Computed values

| compound | symmetry | system | method | remark | result |
|---|---|---|---|---|---|
| C2NbTa | R-3m | nitrogen incorporated on the carbon sublattice (N_C) (next to 6 Ta), N doping level: 25% | TPSS | - | density of states within about 0.4 eV of the Fermi level 0.332 states/eV per atom |
| 1T-HfS2 | P-3m1 | Cr substituting for Hf, 1 in 9 | r2SCAN+rVV10 | - | lattice constant a 3.610 Å; lattice constant c 5.759 Å; mean distance from the doped site to its 6 nearest neighbours 2.451 Å; change in volume per atom -3.159 % |
| CaO8V2Zr | I-4m2 | - | SevenNet-l3i5 (machine-learned potential) | - | bulk modulus 130 GPa |
| VNbO4 | C2/m | - | PET-OMat-S (machine-learned potential) | without LO-TO splitting | highest zone-center phonon 839 cm-1 |